| Compound | Space group | System | Method | Remark | Result |
|---|---|---|---|---|---|
| orthorhombic Al6Re | Cmcm | nitrogen interstitial paired with a vacancy on the aluminum sublattice, vacancy on the 8f Al site, in a hole beside the vacant site | DFT (r2SCAN) | not checked against measurements; only metastable, as the same atoms are lower as a pair | ΔE_f relative to the most stable N site (Al-rich limit set by E_f = 0 for a native defect) 1.83 eV; ΔE_f relative to the most stable N site (Re-rich limit set by E_f = 0 for a native defect) 1.32 eV; E_f − E_f,min for N sites at mid-range chemical potentials 1.54 eV |
| orthorhombic yttrium monosilicide | Cmcm | nitrogen interstitial paired with a vacancy on the yttrium sublattice, in a hole beside the vacant site | DFT (r2SCAN) | not checked against measurements; probably only metastable against splitting into two defects | ΔE_f relative to the most stable N site (Y-rich limit set by E_f = 0 for a native defect) 5.12 eV; ΔE_f relative to the most stable N site (Si-rich limit set by E_f = 0 for a native defect) 1.01 eV; E_f − E_f,min for N sites at mid-range chemical potentials 2.76 eV |